Relaxed structures from a DFT study of an O vacancy holding one H in amorphous In-Sn oxide (In:Sn = 5:1)

They can include metastable forms and reference structures, such as a clean host or a free molecule. Learned potentials proposed many of the starting structures, and made any amorphous part.

A periodic cell (HIn50O94Sn10, charge +1), relaxed in r2SCAN:
155
Lattice="12.6613 0 0 0 12.6613 0 0 0 12.6613" pbc="T T T"
In 12.564 8.554 0.168
O 3.911 3.724 0.269
In 10.354 6.029 0.283
In 11.665 12.315 0.275
In 4.294 5.779 0.386
O 1.976 8.993 0.461
In 6.997 8.066 0.639
O 10.529 8.227 0.632
In 9.42 2.112 0.811
O 7.91 10.171 0.806
In 1.794 11.224 0.763
Sn 0.734 4.948 0.894
O 1.167 0.678 1.047
O 4.986 8.666 0.97
O 2.358 6.075 1.151
O 12.328 10.562 1.154
In 7.205 4.739 1.389
O 8.532 6.43 1.429
O 8.152 0.55 1.559
O 11.025 1.003 1.852
O 11.703 5.246 1.997
In 3.48 2.807 2.122
In 6.215 1.056 2.168
O 8.829 3.511 2.244
O 1.49 3.551 2.21
O 5.43 5.829 2.216
In 4.483 10.318 2.187
O 5.771 3.151 2.291
In 2.112 7.796 2.295
O 0.067 8.134 2.383
In 0.279 1.87 2.502
O 6.182 11.482 2.549
O 4.096 0.903 2.575
O 2.526 10.93 2.659
Sn 7.881 10.504 2.821
O 7.281 8.497 2.888
In 11.57 9.834 2.999
O 9.742 11.039 3.033
O 3.699 8.463 3.409
In 8.842 7.093 3.462
In 5.512 7.382 3.646
In 10.181 3.786 3.742
O 1.451 6.314 3.742
In 10.526 0.206 3.839
In 12.063 6.647 3.861
In 5.58 4.35 3.967
O 10.539 8.306 4.039
In 2.925 12.519 4.03
O 7.003 0.889 4.147
O 1.467 1.294 4.103
O 11.521 2.24 4.119
O 7.224 5.759 4.144
O 12.122 11.483 4.161
O 3.486 3.474 4.298
O 10.196 5.722 4.342
O 4.476 10.793 4.402
O 4.311 5.893 4.751
Sn 2.366 5.071 4.905
O 7.566 10.492 4.995
In 2.957 9.584 5.095
In 5.988 11.99 5.077
O 0.866 9.129 5.222
O 6.052 3.103 5.534
O 8.997 3.45 5.508
O 9.426 0.659 5.552
O 5.709 8.068 5.633
O 4.264 0.436 5.713
In 0.392 2.001 5.735
O 0.824 4.074 5.693
Sn 7.671 1.879 5.762
O 8.527 7.563 5.845
O 2.08 11.453 5.805
In 8.021 5.386 6.042
Sn 0.098 10.895 6.038
In 4.092 2.443 6.072
O 12.225 6.802 6.112
In 10.545 8.044 6.241
Sn 7.234 9.022 6.434
O 10.808 10.246 6.529
O 12.318 0.138 6.562
O 2.47 5.927 6.715
In 4.545 6.626 6.721
O 6.99 0.153 6.779
In 9.055 11.741 6.828
O 3.209 8.53 6.891
In 1.15 7.872 7.047
O 2.271 1.759 7.132
O 6.253 5.385 7.208
O 11.938 2.739 7.431
O 9.471 5.338 7.54
In 3.184 12.394 7.456
O 7.766 2.728 7.687
In 9.924 3.269 7.658
In 0.522 4.713 7.737
O 8.511 9.919 7.662
H 3.829 10.717 7.743
O 0.356 9.784 7.911
O 6.041 9.757 7.947
O 4.6 2.905 8.004
O 10.606 7.776 8.404
In 0.023 0.767 8.489
Sn 6.228 3.91 8.613
Sn 4.193 9.211 8.643
O 8.866 0.076 8.68
O 4.483 7.165 8.733
In 10.897 9.873 8.762
In 6.815 0.508 8.905
O 1.174 6.884 8.918
O 7.48 7.625 8.908
O 1.762 12.312 8.935
O 2.117 4.278 9.032
O 4.731 0.089 9.059
In 2.867 2.381 9.151
Sn 9.117 6.485 9.155
O 11.803 4.962 9.318
O 11.592 11.824 9.366
O 10.066 2.604 9.626
O 7.759 5 9.744
In 2.999 5.953 9.678
Sn 7.337 9.619 9.705
O 0.746 2.14 9.834
In 0.959 10.612 9.892
O 6.536 2.37 9.999
O 5.012 4.791 10.046
O 2.781 9.558 10.032
In 12.106 6.932 10.103
O 9.303 10.014 10.054
In 10.082 0.33 10.344
In 6.032 6.711 10.344
O 5.4 9.011 10.371
O 6.816 11.524 10.542
O 12.235 9.047 10.711
In 11.728 3.387 10.755
In 8.439 3.304 10.855
O 10.091 6.639 10.865
O 3.373 1.584 11.071
In 4.565 12.347 11.113
O 3.688 6.899 11.382
O 7.766 8.441 11.421
O 8.698 1.306 11.618
O 11.581 1.297 11.642
O 0.888 11.829 11.629
In 1.26 1.41 11.734
In 5.303 2.71 11.751
In 3.752 8.979 11.862
In 9.534 9.5 12.048
O 9.885 11.606 12.102
O 0.607 3.515 12.203
O 10.099 3.947 12.217
O 12.525 6.396 12.254
O 6.266 6.263 12.39
In 7.71 12.211 12.422
O 5.776 0.722 12.546
O 7.143 3.447 12.49
O 3.812 11.057 12.569

A periodic cell (HIn50O94Sn10, charge +1), relaxed in HSE06:
155
Lattice="12.6613 0 0 0 12.6613 0 0 0 12.6613" pbc="T T T"
In 12.57 8.549 0.156
O 3.953 3.728 0.282
In 10.368 6.031 0.273
In 11.664 12.326 0.281
In 4.299 5.781 0.372
O 1.973 8.985 0.472
In 6.98 8.083 0.634
O 10.543 8.228 0.582
In 1.779 11.211 0.743
In 9.402 2.112 0.831
O 7.913 10.191 0.82
Sn 0.743 4.945 0.868
O 1.088 0.655 1.018
O 4.984 8.703 0.964
O 12.308 10.559 1.142
O 2.368 6.058 1.16
In 7.211 4.743 1.403
O 8.539 6.421 1.417
O 8.109 0.577 1.549
O 11.003 1.001 1.864
O 11.729 5.283 1.942
In 3.492 2.848 2.138
In 6.2 1.062 2.202
O 1.488 3.518 2.163
O 5.449 5.845 2.206
In 4.471 10.325 2.191
O 5.778 3.166 2.323
O 8.831 3.512 2.251
In 2.101 7.774 2.303
O 0.069 8.15 2.398
In 0.275 1.859 2.5
O 6.17 11.48 2.54
O 4.089 0.948 2.591
O 2.548 10.989 2.622
Sn 7.856 10.495 2.825
O 7.274 8.485 2.872
In 11.535 9.836 2.979
O 9.707 11.044 3.042
In 8.835 7.073 3.443
O 3.68 8.47 3.407
In 5.498 7.39 3.637
O 1.435 6.271 3.735
In 10.144 3.758 3.776
In 12.052 6.662 3.841
In 10.522 0.189 3.852
In 5.589 4.361 3.99
O 10.501 8.308 4.006
In 2.925 12.535 4.03
O 1.443 1.283 4.105
O 11.518 2.243 4.116
O 6.992 0.883 4.168
O 7.237 5.752 4.157
O 12.09 11.453 4.174
O 3.475 3.494 4.328
O 10.207 5.707 4.288
O 4.465 10.809 4.398
O 4.322 5.9 4.743
Sn 2.369 5.088 4.933
O 7.512 10.476 4.966
In 2.973 9.597 5.114
In 5.979 11.993 5.094
O 0.905 9.148 5.239
O 6.042 3.086 5.53
O 8.974 3.442 5.523
O 9.41 0.64 5.553
O 5.722 8.067 5.623
O 4.258 0.44 5.716
In 0.384 1.999 5.737
Sn 7.656 1.872 5.78
O 0.88 4.059 5.775
O 2.083 11.464 5.802
O 8.528 7.568 5.862
O 12.207 6.877 6.047
Sn 0.11 10.889 6.041
In 4.095 2.44 6.086
In 8.023 5.397 6.056
In 10.535 8.085 6.228
Sn 7.239 9.036 6.414
O 10.827 10.253 6.546
O 12.349 0.134 6.563
O 2.508 5.972 6.703
In 4.567 6.639 6.713
O 6.986 0.153 6.793
O 3.214 8.559 6.905
In 9.072 11.765 6.877
In 1.152 7.86 7.035
O 2.291 1.749 7.156
O 6.256 5.376 7.202
O 11.911 2.722 7.424
O 9.469 5.326 7.545
In 3.18 12.385 7.455
O 8.513 9.933 7.625
O 7.759 2.729 7.688
In 9.908 3.267 7.68
H 3.913 10.736 7.726
In 0.534 4.617 7.805
O 0.361 9.777 7.911
O 4.616 2.903 8.01
O 6.068 9.712 7.962
O 10.601 7.767 8.393
In 0.036 0.738 8.494
Sn 6.236 3.913 8.62
Sn 4.211 9.211 8.641
O 8.847 0.095 8.705
O 4.482 7.174 8.719
In 10.925 9.853 8.776
In 6.801 0.504 8.923
O 1.162 6.856 8.892
O 1.761 12.277 8.923
O 2.164 4.277 9.038
O 7.499 7.611 8.961
O 4.73 0.089 9.08
In 2.889 2.377 9.158
Sn 9.129 6.476 9.152
O 11.827 4.933 9.342
O 11.564 11.832 9.346
O 10.055 2.609 9.638
O 7.782 4.976 9.728
In 3.003 5.977 9.659
Sn 7.344 9.608 9.724
O 0.754 2.13 9.812
In 0.981 10.588 9.887
O 6.529 2.375 10.009
O 5.03 4.826 10.017
O 2.802 9.549 10.016
O 9.313 9.984 10.039
In 12.117 6.915 10.098
In 6.028 6.715 10.331
In 10.076 0.331 10.351
O 5.406 8.994 10.372
O 6.838 11.511 10.545
O 12.266 9.031 10.691
In 11.709 3.369 10.774
O 10.111 6.598 10.847
In 8.439 3.308 10.871
O 3.356 1.587 11.074
In 4.539 12.359 11.118
O 3.653 6.897 11.385
O 7.777 8.482 11.45
O 8.706 1.315 11.637
O 11.592 1.28 11.62
O 0.889 11.812 11.611
In 1.244 1.4 11.715
In 5.322 2.692 11.772
In 3.747 8.975 11.857
In 9.527 9.528 12.055
O 9.884 11.618 12.099
O 0.606 3.517 12.182
O 10.095 3.937 12.228
O 12.554 6.408 12.229
O 6.245 6.306 12.372
In 7.699 12.223 12.426
O 5.762 0.716 12.535
O 7.134 3.481 12.49
O 3.782 11.054 12.527

A periodic cell (HIn50O94Sn10, charge -1), relaxed in r2SCAN:
155
Lattice="12.6613 0 0 0 12.6613 0 0 0 12.6613" pbc="T T T"
In 12.555 8.516 0.129
O 3.93 3.719 0.243
In 10.322 6.024 0.226
In 4.271 5.78 0.324
In 11.63 12.359 0.308
O 1.942 8.95 0.474
In 6.976 8.061 0.633
O 10.529 8.194 0.569
In 1.735 11.185 0.713
In 9.32 2.137 0.823
Sn 0.7 4.938 0.845
O 7.998 10.162 0.846
O 4.973 8.643 0.927
O 1.002 0.618 1.013
O 2.331 6.064 1.116
O 12.256 10.539 1.076
In 7.168 4.756 1.366
O 8.489 6.461 1.37
O 8.105 0.573 1.606
O 10.951 1.062 1.866
O 11.651 5.253 1.931
O 1.423 3.516 2.105
O 5.435 5.863 2.123
In 4.396 10.324 2.136
In 6.123 1.012 2.212
In 3.444 2.887 2.152
O 8.794 3.562 2.23
O 5.775 3.138 2.275
In 2.051 7.753 2.321
O 3.992 0.927 2.441
O 0.009 8.15 2.38
O 6.124 11.463 2.351
In 0.248 1.864 2.489
O 2.443 10.98 2.601
O 7.218 8.54 2.877
Sn 7.815 10.577 2.853
In 11.526 9.889 2.96
O 9.688 11.108 3.099
O 3.673 8.493 3.32
In 8.78 7.129 3.402
In 5.493 7.443 3.584
In 10.19 3.824 3.677
O 1.379 6.246 3.714
In 10.523 0.263 3.863
In 5.552 4.361 3.923
In 11.992 6.715 3.856
O 10.399 8.409 3.949
O 12.166 11.585 4.023
In 2.901 12.543 3.978
O 1.461 1.361 4.085
O 11.547 2.328 4.122
O 7.207 5.759 4.067
O 6.886 0.789 4.191
O 3.422 3.651 4.185
O 10.129 5.754 4.275
O 4.399 10.817 4.304
O 4.421 5.993 4.633
O 7.444 10.547 4.978
Sn 2.47 5.333 5.063
O 0.865 9.253 5.129
In 3.053 9.423 5.181
In 5.786 12.005 5.297
O 8.996 3.426 5.441
O 4.134 0.753 5.539
O 6.047 3.169 5.534
O 9.403 0.698 5.552
Sn 7.613 1.883 5.722
In 0.468 2.194 5.702
O 8.39 7.548 5.737
O 5.54 8.228 5.662
O 0.85 4.351 5.848
O 2.189 11.41 5.808
In 8.111 5.367 5.935
Sn 0.182 11.017 5.907
O 11.969 7.056 5.963
In 3.972 2.744 6.134
O 2.726 7.411 6.094
In 10.328 8.331 6.176
O 12.413 0.256 6.43
Sn 7.174 9.06 6.407
O 10.943 10.456 6.44
In 4.73 6.485 6.688
O 7.02 0.198 6.818
O 3.413 4.777 6.78
H 4.797 11.321 6.811
In 9.033 11.738 6.788
In 0.884 7.964 6.947
O 2.197 1.844 7.193
O 6.439 5.368 7.224
O 8.817 9.715 7.296
O 11.937 2.768 7.403
In 3.365 12.402 7.353
O 9.516 5.32 7.492
In 9.914 3.249 7.624
O 7.807 2.7 7.66
In 0.51 4.548 7.931
O 0.362 9.795 7.899
O 6.296 9.91 8.04
O 4.758 2.56 8.082
In 0.16 0.725 8.379
O 10.631 7.778 8.372
Sn 6.269 3.83 8.565
O 1.102 6.69 8.646
O 4.442 7.215 8.606
Sn 4.144 9.318 8.575
In 10.924 9.892 8.721
O 8.823 12.588 8.711
O 1.879 12.225 8.785
In 6.78 0.434 8.935
O 7.483 7.61 8.935
Sn 9.12 6.459 9.099
O 4.753 12.508 9.129
In 2.918 2.361 9.173
O 2.059 4.221 9.3
O 11.636 11.842 9.298
O 11.729 4.915 9.398
In 3.044 5.939 9.52
O 10.06 2.526 9.585
O 7.801 4.934 9.704
O 0.745 2.065 9.803
Sn 7.286 9.597 9.821
In 1.004 10.612 9.849
O 5.017 4.8 9.873
O 6.568 2.32 10.027
In 12.089 6.92 10.03
O 9.276 9.979 9.965
O 2.741 9.521 10.12
In 10.101 0.311 10.304
In 5.989 6.692 10.257
O 5.359 8.965 10.335
O 12.248 9.007 10.658
O 6.812 11.483 10.669
In 8.442 3.259 10.828
In 11.689 3.315 10.776
O 10.065 6.654 10.826
O 3.384 1.525 11.084
In 4.575 12.273 11.181
O 3.651 6.845 11.292
O 7.784 8.472 11.462
O 8.714 1.268 11.629
O 11.577 1.272 11.615
O 0.918 11.833 11.564
In 1.258 1.39 11.719
In 5.329 2.636 11.801
In 3.721 8.914 11.857
In 9.563 9.505 12.007
O 9.908 11.59 12.054
O 0.592 3.486 12.164
O 10.072 3.928 12.197
O 12.521 6.378 12.189
O 6.244 6.269 12.294
O 7.169 3.427 12.492
In 7.725 12.183 12.488
O 5.777 0.692 12.574
O 3.784 11.004 12.607

A periodic cell (HIn50O94Sn10, charge -1), relaxed in HSE06:
155
Lattice="12.6613 0 0 0 12.6613 0 0 0 12.6613" pbc="T T T"
In 12.56 8.521 0.111
In 10.339 6.027 0.224
O 3.966 3.72 0.258
In 4.287 5.776 0.321
In 11.633 12.359 0.298
O 10.542 8.204 0.519
O 1.936 8.953 0.481
In 6.964 8.053 0.631
In 1.731 11.187 0.703
In 9.338 2.127 0.831
Sn 0.716 4.942 0.807
O 4.977 8.681 0.926
O 7.989 10.186 0.854
O 0.979 0.622 0.991
O 2.347 6.047 1.132
O 12.249 10.544 1.074
In 7.191 4.742 1.398
O 8.501 6.449 1.369
O 8.078 0.602 1.591
O 10.951 1.039 1.869
O 11.688 5.297 1.852
O 1.42 3.494 2.057
O 5.466 5.881 2.112
In 4.389 10.341 2.138
In 6.125 1.024 2.242
In 3.446 2.906 2.151
O 8.826 3.551 2.228
O 5.801 3.154 2.298
In 2.039 7.739 2.314
O 0.008 8.168 2.392
O 6.114 11.47 2.36
O 4.004 0.965 2.466
In 0.246 1.858 2.486
O 2.466 11.036 2.575
Sn 7.787 10.554 2.85
O 7.213 8.514 2.86
In 11.489 9.887 2.941
O 9.651 11.102 3.095
O 3.652 8.502 3.307
In 8.776 7.104 3.408
In 5.47 7.449 3.57
In 10.152 3.792 3.73
O 1.373 6.249 3.73
In 10.506 0.239 3.859
In 5.555 4.363 3.94
In 11.994 6.736 3.853
O 10.374 8.411 3.942
In 2.906 12.563 3.986
O 1.433 1.346 4.088
O 11.536 2.317 4.11
O 7.232 5.723 4.078
O 12.118 11.547 4.053
O 6.875 0.797 4.216
O 3.422 3.652 4.176
O 10.171 5.741 4.216
O 4.381 10.823 4.316
O 4.418 5.993 4.616
O 7.373 10.52 4.93
Sn 2.47 5.317 5.05
O 0.883 9.267 5.157
In 3.04 9.432 5.174
In 5.782 12.007 5.305
O 9.39 0.673 5.544
O 6.042 3.158 5.535
O 8.972 3.425 5.464
O 4.131 0.755 5.55
O 5.556 8.195 5.648
Sn 7.603 1.875 5.747
In 0.453 2.183 5.707
O 8.391 7.539 5.745
O 2.181 11.423 5.807
O 0.869 4.332 5.86
O 11.96 7.106 5.947
Sn 0.184 11.014 5.92
In 8.079 5.369 5.967
In 3.98 2.743 6.145
O 2.73 7.425 6.091
In 10.316 8.354 6.181
O 12.432 0.25 6.448
Sn 7.167 9.067 6.371
O 10.969 10.457 6.502
O 3.424 4.774 6.741
In 4.712 6.485 6.681
O 7.028 0.191 6.832
H 4.807 11.327 6.832
In 9.074 11.761 6.844
In 0.889 7.958 6.947
O 2.212 1.837 7.203
O 6.414 5.359 7.231
O 8.806 9.736 7.222
In 3.359 12.398 7.349
O 11.916 2.775 7.387
O 9.501 5.323 7.499
O 7.803 2.709 7.663
In 9.908 3.267 7.653
In 0.52 4.52 7.935
O 0.388 9.78 7.918
O 6.315 9.858 8.038
O 4.758 2.587 8.092
In 0.174 0.701 8.393
O 10.615 7.777 8.376
Sn 6.273 3.834 8.584
O 1.096 6.679 8.639
O 4.419 7.201 8.6
Sn 4.152 9.302 8.572
O 8.814 12.608 8.735
In 10.97 9.869 8.765
O 1.886 12.206 8.781
In 6.772 0.431 8.946
O 7.494 7.588 8.986
Sn 9.124 6.452 9.11
O 4.756 12.519 9.14
In 2.925 2.364 9.172
O 2.089 4.225 9.267
O 11.621 11.852 9.296
O 11.751 4.897 9.392
In 3.031 5.95 9.54
O 10.055 2.531 9.597
O 7.825 4.905 9.689
O 0.748 2.059 9.79
Sn 7.287 9.587 9.827
O 5.03 4.818 9.875
O 9.278 9.957 9.948
In 1.04 10.596 9.85
O 6.568 2.32 10.036
In 12.096 6.903 10.025
O 2.762 9.506 10.123
In 5.971 6.7 10.247
In 10.101 0.321 10.312
O 5.364 8.945 10.327
O 12.265 9.003 10.634
O 6.825 11.473 10.668
In 8.443 3.262 10.847
In 11.679 3.315 10.778
O 10.085 6.609 10.817
O 3.369 1.535 11.079
In 4.557 12.291 11.18
O 3.621 6.843 11.31
O 7.787 8.509 11.487
O 8.722 1.278 11.645
O 11.583 1.269 11.61
O 0.923 11.824 11.555
In 1.248 1.392 11.706
In 5.347 2.632 11.814
In 3.724 8.914 11.862
In 9.544 9.534 12.014
O 9.906 11.601 12.049
O 0.602 3.502 12.125
O 12.568 6.406 12.149
O 10.076 3.92 12.199
O 6.224 6.31 12.275
O 7.157 3.469 12.486
In 7.71 12.198 12.489
O 5.766 0.693 12.561
O 3.768 11.011 12.58

A periodic cell (HIn50O94Sn10, charge +1), relaxed in r2SCAN:
155
Lattice="12.6613 0 0 0 12.6613 0 0 0 12.6613" pbc="T T T"
O 3.914 10.868 0.012
O 4.011 3.777 0.204
In 4.348 5.858 0.306
In 10.368 6.01 0.289
In 0.081 8.43 0.269
In 11.441 12.378 0.479
In 7.021 8.079 0.625
O 2.073 8.976 0.581
Sn 0.782 4.974 0.814
O 10.664 8.303 0.799
In 1.813 11.217 0.828
In 9.05 2.075 0.888
O 0.857 0.569 1.019
O 4.927 8.345 0.957
O 6.982 10.401 1.034
O 12.381 10.588 0.978
O 2.41 6.114 1.144
In 7.177 4.761 1.298
O 8.532 6.457 1.373
O 7.828 0.43 1.602
O 10.776 1.128 1.902
O 11.742 5.329 1.899
In 4.629 10.269 1.878
In 3.486 3.071 2.141
O 1.446 3.552 2.08
O 5.509 5.844 2.128
O 3.943 1.06 2.335
O 5.767 3.166 2.327
O 8.721 3.551 2.276
In 6.028 1.065 2.368
In 0.179 1.954 2.43
In 2.241 7.787 2.445
O 0.18 8.214 2.472
In 11.345 9.79 2.709
O 2.777 11.053 2.658
O 7.314 8.558 2.893
Sn 7.67 10.665 2.916
O 9.586 11.113 2.894
O 5.773 11.43 3.175
In 8.842 7.107 3.411
O 3.864 8.71 3.435
In 5.588 7.432 3.588
In 10.127 3.799 3.721
O 1.497 6.264 3.747
In 12.09 6.7 3.842
O 12.056 11.507 3.839
In 2.872 0.079 3.87
In 10.467 0.243 3.857
O 1.388 1.45 4.023
In 5.619 4.388 3.978
O 10.46 8.378 3.955
O 11.524 2.338 4.105
O 7.266 5.77 4.122
O 6.984 0.848 4.23
O 3.45 3.664 4.236
O 10.217 5.739 4.258
O 4.463 6.018 4.641
O 7.584 10.581 5.058
Sn 2.53 5.361 5.154
O 0.99 9.275 5.25
In 3.131 9.461 5.296
In 5.864 11.99 5.274
O 4.204 0.688 5.475
O 8.996 3.422 5.495
O 2.129 11.569 5.536
O 9.402 0.669 5.57
O 6.054 3.166 5.594
O 5.696 8.156 5.647
In 0.453 2.258 5.683
Sn 0.169 11.083 5.663
Sn 7.627 1.887 5.798
O 8.489 7.528 5.776
O 0.889 4.398 5.911
In 8.15 5.383 6.001
O 12.078 7.03 5.963
In 4.003 2.724 6.137
O 2.789 7.39 6.135
In 10.422 8.251 6.178
O 4.545 10.702 6.228
O 12.362 0.264 6.349
Sn 7.266 9.044 6.398
O 11.054 10.397 6.412
In 4.807 6.528 6.72
In 9.046 11.716 6.798
O 6.96 0.171 6.878
O 3.519 4.796 6.853
In 0.954 7.975 6.993
O 2.211 1.851 7.069
In 3.289 12.33 7.179
O 6.489 5.372 7.289
O 8.893 9.699 7.323
O 11.932 2.782 7.406
O 9.585 5.286 7.521
H 3.135 9.532 7.645
O 7.82 2.678 7.698
In 9.909 3.204 7.68
In 0.399 4.621 7.966
O 4.743 2.434 8.103
O 0.436 9.674 8.105
O 6.405 9.784 8.099
In 0.079 0.721 8.331
O 10.729 7.729 8.425
Sn 6.261 3.763 8.549
O 4.519 7.396 8.601
In 11.045 9.9 8.584
O 1.854 12.26 8.646
O 1.122 6.71 8.691
O 8.912 12.652 8.657
Sn 4.474 9.587 8.778
In 6.77 0.302 8.99
O 4.672 11.874 9.018
In 2.798 2.43 9.069
O 7.679 7.572 9.145
Sn 9.289 6.346 9.201
O 1.997 4.288 9.289
In 3.105 5.967 9.395
O 11.752 11.799 9.388
O 11.615 4.985 9.473
O 10.073 2.458 9.63
O 7.88 4.869 9.739
O 0.68 2.071 9.764
O 5.027 4.824 9.769
Sn 7.517 9.543 9.889
O 9.488 10.034 9.889
In 1.09 10.676 9.861
O 6.555 2.242 10.011
In 12.174 6.99 10.083
In 6.031 6.659 10.191
O 2.981 9.778 10.174
In 10.076 0.131 10.369
O 5.566 8.948 10.473
O 7.047 11.446 10.466
In 8.431 3.157 10.84
In 11.634 3.283 10.814
O 3.342 1.615 10.944
O 12.275 9.054 10.881
O 10.129 6.855 10.967
In 4.006 12.209 11.062
O 3.681 6.83 11.222
O 1.724 11.951 11.475
O 11.629 1.086 11.593
O 8.705 1.153 11.681
In 1.201 1.39 11.704
O 8.052 8.804 11.706
In 5.275 2.5 11.78
In 10.064 9.351 11.773
In 3.762 8.844 11.865
O 0.53 3.447 12.204
O 10.029 3.933 12.204
O 6.356 6.273 12.24
O 12.62 6.395 12.178
O 9.819 11.437 12.199
O 5.565 0.494 12.301
In 7.494 12.091 12.412
O 7.164 3.261 12.552

A periodic cell (HIn50O94Sn10, charge +1), relaxed in HSE06:
155
Lattice="12.6613 0 0 0 12.6613 0 0 0 12.6613" pbc="T T T"
O 3.888 10.88 0.006
O 4.048 3.768 0.217
In 4.356 5.846 0.308
In 10.361 5.988 0.288
In 0.071 8.418 0.273
In 11.459 12.392 0.46
In 7.009 8.077 0.624
O 2.058 8.97 0.589
Sn 0.791 4.973 0.774
O 10.664 8.335 0.805
In 1.796 11.216 0.815
In 9.068 2.094 0.87
O 0.851 0.587 0.997
O 4.934 8.398 0.966
O 6.988 10.432 1.046
O 12.375 10.604 0.985
O 2.421 6.092 1.157
In 7.177 4.753 1.318
O 8.536 6.439 1.37
O 7.793 0.514 1.566
O 11.768 5.354 1.831
O 10.771 1.109 1.894
In 4.618 10.312 1.868
O 1.446 3.528 2.022
In 3.49 3.092 2.145
O 5.527 5.879 2.123
O 8.742 3.551 2.266
O 3.994 1.105 2.366
In 6.065 1.129 2.45
In 0.182 1.948 2.433
O 5.789 3.212 2.358
In 2.227 7.773 2.439
O 0.173 8.226 2.486
O 2.786 11.11 2.623
In 11.292 9.775 2.665
O 7.3 8.531 2.881
Sn 7.636 10.615 2.936
O 9.53 11.106 2.888
O 5.772 11.428 3.187
In 8.835 7.079 3.409
O 3.828 8.716 3.435
In 5.559 7.453 3.587
In 10.1 3.778 3.749
In 10.419 0.223 3.826
O 1.489 6.269 3.763
In 12.088 6.716 3.835
O 11.993 11.481 3.832
In 2.889 0.11 3.859
O 10.42 8.384 3.938
O 1.386 1.457 4.021
In 5.619 4.416 4.005
O 11.519 2.337 4.085
O 7.284 5.757 4.142
O 3.453 3.678 4.227
O 10.25 5.728 4.195
O 7.01 0.832 4.269
O 4.456 6.034 4.635
O 7.536 10.547 5.048
Sn 2.528 5.358 5.151
O 1.013 9.306 5.323
In 3.127 9.451 5.305
In 5.869 11.981 5.291
O 4.216 0.687 5.474
O 8.984 3.424 5.507
O 2.12 11.595 5.485
O 9.401 0.647 5.563
O 6.053 3.143 5.572
Sn 0.169 11.109 5.615
In 0.445 2.258 5.681
O 5.707 8.139 5.656
Sn 7.629 1.887 5.827
O 8.495 7.52 5.802
O 0.908 4.386 5.931
O 12.064 7.08 5.938
In 8.133 5.385 6.029
In 4.013 2.724 6.136
O 2.779 7.386 6.144
In 10.418 8.288 6.161
O 4.52 10.71 6.215
O 12.386 0.27 6.345
Sn 7.27 9.035 6.402
O 11.121 10.389 6.457
In 4.788 6.532 6.729
O 3.534 4.788 6.814
In 9.054 11.739 6.834
O 6.968 0.168 6.898
In 0.944 7.954 7.008
O 2.234 1.836 7.07
In 3.273 12.316 7.145
O 6.465 5.359 7.282
O 8.913 9.722 7.26
O 11.924 2.783 7.393
O 9.564 5.286 7.538
O 7.827 2.701 7.696
In 9.918 3.228 7.702
H 3.174 9.533 7.663
In 0.427 4.584 7.987
O 4.75 2.468 8.1
O 6.423 9.753 8.112
O 0.433 9.549 8.237
In 0.099 0.689 8.327
O 10.708 7.708 8.438
Sn 6.265 3.773 8.562
O 4.506 7.39 8.614
In 11.061 9.876 8.606
O 1.847 12.194 8.598
O 1.116 6.675 8.695
O 8.907 12.653 8.679
Sn 4.492 9.592 8.799
In 6.769 0.284 9.015
O 4.682 11.861 9.024
In 2.818 2.426 9.059
Sn 9.277 6.348 9.21
O 7.674 7.561 9.185
O 2.045 4.281 9.268
In 3.097 5.981 9.428
O 11.746 11.796 9.378
O 11.643 4.959 9.469
O 10.066 2.468 9.634
O 0.7 2.05 9.732
O 7.885 4.853 9.73
O 5.036 4.843 9.769
Sn 7.517 9.529 9.923
O 9.481 9.981 9.873
In 1.105 10.659 9.868
O 6.555 2.24 10.002
In 12.162 6.982 10.074
In 6.017 6.665 10.196
O 3.006 9.793 10.194
In 10.084 0.145 10.37
O 5.57 8.944 10.481
O 7.081 11.432 10.476
In 8.423 3.155 10.839
In 11.624 3.282 10.81
O 3.328 1.608 10.932
O 12.229 9.037 10.918
O 10.132 6.789 10.972
In 3.984 12.202 11.044
O 3.665 6.837 11.249
O 1.703 11.951 11.464
O 11.637 1.1 11.578
O 8.71 1.16 11.679
In 1.2 1.4 11.682
O 8.069 8.812 11.736
In 5.284 2.485 11.777
In 10.074 9.381 11.778
In 3.756 8.848 11.884
O 0.549 3.467 12.149
O 0 6.412 12.15
O 5.555 0.477 12.203
O 10.027 3.907 12.207
O 6.335 6.301 12.237
O 9.851 11.457 12.169
In 7.471 12.119 12.421
O 7.151 3.29 12.539
